DFT results

Mo5N6 (P63/mcm) was studied in r²SCAN, where its average volume per atom equals 10.4 Å^3/atom.

Ti5Mo2 (R-3m) was studied in r²SCAN, where its average volume per atom equals 16.5 Å^3/atom.

Within r²SCAN+rVV10, Sn₂OS₃ (P2₁/m, No. 11) is found to have an average volume per atom of 21.2 Å^3/atom.

Within r²SCAN, Zn3InGaN4 (P1) is found to have an average volume per atom of 13.1 Å^3/atom.

the cobalt aluminum boride CoAlB₄ (Cmmm, No. 65) was studied in r²SCAN, where its average volume per atom equals 8.1 Å^3/atom.

Within r²SCAN+rVV10, NiAuNO5 (P-1) is found to have an average volume per atom of 12.2 Å^3/atom.

the cobalt aluminum silicide CoAl₂Si (P2₁/c, No. 14) was studied in r²SCAN, where its average volume per atom equals 13.4 Å^3/atom.

Within r²SCAN, the cadmium beryllium oxide Cd₂BeO₃ (P2₁, No. 4) is found to have an average volume per atom of 11.2 Å^3/atom.

Te₂S (C2, No. 5) was studied in r²SCAN+rVV10, where its average volume per atom equals 29.9 Å^3/atom.

TiNi5Ge (P-1) was studied in r²SCAN, where its average volume per atom equals 11.4 Å^3/atom.

the copper zirconium oxide CuZr₂O₅ (C2, No. 5) was studied in r²SCAN, where its average volume per atom equals 11.4 Å^3/atom.

the strontium yttrium iron nitride Sr₃YFeN₄ (P2₁/m, No. 11) was studied in r²SCAN, where its average volume per atom equals 17.8 Å^3/atom.